Calculated properties

With vdW-DF-cx, we obtain for Cs6AgAuO2 (P-6m2) an energy of mixing from Cs3AuO and Cs3AgO in the P63/mmc structure of 1.598 meV/atom.